{"formula": "ordered MoSe1.5Te0.5", "sg": "P3m1", "case": "neutral missing Se atom (site 1 of 3), 24-atom supercell", "xc": "PBE", "calculated gap between the highest occupied and lowest unoccupied levels [eV]": 0.101}
{"formula": "KMo3Se3", "sg": "P6_3/m", "xc": "r2SCAN", "calculated gap between the highest occupied and lowest unoccupied levels [eV]": 0.000}
{"formula": "Ga3As2Sb", "sg": "Cm", "xc": "PBE", "calculated gap between the highest occupied and lowest unoccupied levels [eV]": 0.000}
{"formula": "ZrSn3S4Se4", "sg": "P3m1", "xc": "PBE+D3(BJ)", "calculated gap between the highest occupied and lowest unoccupied levels [eV]": 0.164}
{"formula": "half-Heusler YNiBi", "case": "Pb incorporated on the Bi sublattice, 1 out of 8", "xc": "TPSS", "calculated gap between the highest occupied and lowest unoccupied levels [eV]": 0.000}
{"formula": "calcite-type AlBO3", "sg": "R-3c", "case": "P substituting for O, 4.17% P", "xc": "mBJ", "calculated gap between the highest occupied and lowest unoccupied levels [eV]": 3.164}
{"formula": "beta-Si3N4", "sg": "P63/m", "case": "Al substituting for Si, 1 in 12", "xc": "PBE0", "calculated gap between the highest occupied and lowest unoccupied levels [eV]": 0.000}
{"formula": "ordered Zr0.5Ti0.5Se2", "case": "Cl incorporated on the Se sublattice (next to 2 Ti and 1 Zr) in a sheet, 1 out of 24", "xc": "GFN1-xTB (tight binding)", "calculated gap between the highest occupied and lowest unoccupied levels [eV]": 0.000}
{"formula": "CuAu-ordered GaAs0.5Sb0.5", "sg": "P-4m2", "case": "Sn incorporated on the Sb sublattice, 25% Sn-doped, under +2.4% (001) epitaxial strain", "xc": "LDA", "calculated gap between the highest occupied and lowest unoccupied levels [eV]": 0.000}
{"formula": "In3AlP2Sb2", "sg": "R3m", "case": "neutral missing In atom (next to 1 P and 3 Sb), 32-atom supercell", "xc": "PBE", "calculated gap between the highest occupied and lowest unoccupied levels [eV]": 0.000}
{"formula": "SiGe15", "sg": "P3m1", "xc": "GFN1-xTB (tight binding)", "calculated gap between the highest occupied and lowest unoccupied levels [eV]": 0.000}
{"formula": "Ti2ZrS6", "sg": "P-3m1", "case": "vanadium incorporated on the Zr sublattice, 1 out of 4", "xc": "PBE+D3(BJ)", "calculated gap between the highest occupied and lowest unoccupied levels [eV]": 0.000}
{"formula": "In2GaSb3", "sg": "Cm", "case": "As incorporated on the Sb sublattice (next to 2 Ga and 2 In), 1 out of 15", "xc": "PBEsol", "calculated gap between the highest occupied and lowest unoccupied levels [eV]": 0.000}
{"formula": "ordered ZnSe0.75Te0.25", "sg": "P3m1", "case": "Cl incorporated on the Se sublattice (site 1 of 3), dopant: Cl, 16.7%", "xc": "PBEsol", "calculated gap between the highest occupied and lowest unoccupied levels [eV]": 0.000}
{"formula": "ordered InSb0.75As0.25", "sg": "P-43m", "case": "Sn incorporated on the In sublattice, dopant: Sn, 12.5%", "xc": "r2SCAN", "calculated gap between the highest occupied and lowest unoccupied levels [eV]": 0.000}
{"formula": "ordered MoS1.75Se0.25", "sg": "Pm", "case": "Bi incorporated on the Mo sublattice (site 3 of 4), 1 out of 8", "xc": "PBE+D3(BJ)", "calculated gap between the highest occupied and lowest unoccupied levels [eV]": 0.000}
{"formula": "monoclinic NaOH", "case": "F incorporated on the O sublattice, 12.5% F-doped, under +0.75% (010) epitaxial strain", "xc": "HSE06@PBE", "calculated gap between the highest occupied and lowest unoccupied levels [eV]": 2.669, "total magnetic moment per cell [Bohr magnetons]": 1, "maximum spin magnetic moment on a single atom [Bohr magnetons]": 0.172}
{"formula": "Ge7Si", "sg": "P3m1", "case": "neutral F interstitial, 32-atom cell", "xc": "PBEsol", "calculated gap between the highest occupied and lowest unoccupied levels [eV]": 0.000}
{"formula": "TiCl3", "case": "2D slab", "xc": "HSE06", "calculated gap between the highest occupied and lowest unoccupied levels [eV]": 2.567, "maximum spin magnetic moment on a single atom [Bohr magnetons]": 0.919}
{"formula": "ordered In0.25Ga0.75Sb", "sg": "Amm2", "xc": "PBEsol", "calculated gap between the highest occupied and lowest unoccupied levels [eV]": 0.000}
{"formula": "Ge7Si5", "sg": "R3", "case": "N incorporated on the Ge sublattice (next to 3 Ge and 1 Si), dopant: N, 7.14%", "xc": "r2SCAN", "calculated gap between the highest occupied and lowest unoccupied levels [eV]": 0.000}
{"formula": "GaAl2As2Sb", "sg": "P3m1", "case": "neutral antisite Ga on the Al sublattice (next to 1 As and 3 Sb), 24-atom supercell", "xc": "PBEsol", "calculated gap between the highest occupied and lowest unoccupied levels [eV]": 0.000}
{"formula": "ordered W0.25Mo0.75S2", "sg": "Pmm2", "case": "neutral missing Mo atom (site 1 of 3), 24-atom supercell", "xc": "vdW-DF", "remark": "doubtful: the moment doesn't fit the electron count, so bands are partly filled on this k-mesh", "calculated gap between the highest occupied and lowest unoccupied levels [eV]": 0.000}
{"formula": "Al2InGa3Sb6", "sg": "Cm", "xc": "PBEsol", "calculated gap between the highest occupied and lowest unoccupied levels [eV]": 0.029}